DFT results

DFT-PBE gives La3Ni3Zn (space group Cmcm) a volume per atom of 21.3 Å^3/atom.
r²SCAN+SOC gives In3B5N8 (space group P3m1) a DOS near EF (about ±0.4 eV) of 0.248 states/eV per atom.
MACE-MPA-0 (machine-learned potential) predicts that MoGeSi (space group I4mm) (+1.5% uniaxial strain along [001]) has an E_strain of 3.407 meV atom⁻¹ and a uniaxial stress (tension positive) of 4.963 GPa.
PBE+U predicts that RbFeV2O7 (space group P2/c) has a maximum atom-resolved spin moment of 4.280 μB.